DFT results

Calculations on a (110) slab of chalcopyrite CdGeAs2 in I-42d, tetragonal (slab thickness = 4.2 Å) with LDA (remark: doubtful: it includes the strain energy of another functional's geometry) yield a surface energy of 0.58 J/m2.
With SevenNet-0 (machine-learned potential), we obtain for a (001) slab of Zn2Al3 in C2/m, monoclinic (slab thickness = 6.0 Å) a surface energy of 0.53 J/m2.
With LDA, we obtain for a (010) slab of PdPTe in Cm, monoclinic (slab thickness = 5.4 Å) a surface energy of 0.87 J/m2.
With LDA, we obtain for a (11-20) slab of CrSi in P63/mmc, hexagonal (slab thickness = 6.2 Å) (remark: doubtful: it includes the strain energy of another functional's geometry) a surface energy of 0.43 J/m2.